Computed values

We ran r²SCAN ΔSCF on r²SCAN+rVV10 geometries on a surface Zn atom (bonded to 3 O, and to Cl of the adsorbate; level with the adsorbate-free surface's top heavy atom) beside reacted BCl3 (split into BCl2 (on O and Zn) and Cl (on Zn)) on clean wurtzite ZnO(10-10) (areal coverage of 0.75 per square nanometer) (remark: its lab check passed, but had no case like this; other products may be lower) and found that its Zn 2p3/2 chemical shift referenced to the substrate's own Zn 2p3/2 line is 0.30 eV, its initial-state component of the Zn 2p3/2 binding energy shift with respect to the substrate line is 0.16 eV and its Zn 2p3/2 final-state shift vs. the substrate line is 0.14 eV.